First-principles data

an O vacancy near the interface of amorphous La2O3 on amorphous SiO2, 0.5 Å into the amorphous La2O3 from interface 1 / DFT-r2SCAN (remark: one site in one model; the defect moves or rebonds away from this site; a lower state of another sort isn't counted; a lower structure may be missing; the same calculation in HSE06 missed its lab check) / E(+2/+1) − EV, with EV of amorphous La2O3 0.75 eV